DFT results

hcp cobalt(0001) slab in #194, t$_{film}$ = 8.0 Å by LDA (VWN) -> density of states within about 0.2 eV of the Fermi level 0.871 states/eV per atom, spin polarisation near the Fermi level -63.00 %, largest spin moment on one atom 1.748 μB
Bi$_3$SbTe$_6$ in #8, neutral Te vacancy (site 4 of 6), relative to the pure elements, supercell of 30 atoms by PBE+D3(BJ) -> formation energy 1.6 eV
RuCoNiCu intermetallic in #119, (100) slab, t$_{film}$ = 3.6 Å by r2SCAN meta-GGA -> ionization potential 4.8 eV
indium gallium selenide (InGaSe$_3$) in #161, (11$\bar{2}$0) slab, t$_{film}$ = 10.2 Å by r2SCAN meta-GGA (remark: doubtful: it includes the strain energy of another functional's geometry) -> surface energy 0.2 J/m2
3R-molybdenum diselenide, two-dimensional structure, 1L nanosheet by r2SCAN+rVV10 -> ionization potential 5.5 eV
ordered Si$_{0.5}$Sn$_{0.5}$ in #8, neutral Si on the Sn site (site 3 of 5), 30-atom host supercell, Si-rich regime by DFT (PBEsol) -> formation energy 0.1 eV
ordered AlP$_{0.5}$As$_{0.25}$Sb$_{0.25}$(010) slab in #8, t$_{film}$ = 10.1 Å by PBE+D4 (remark: doubtful: it includes the strain energy of another functional's geometry) -> surface energy 0.9 J/m2
B4N3P in Cm by DFT (PBEsol) -> elastic Debye temperature 767.1 K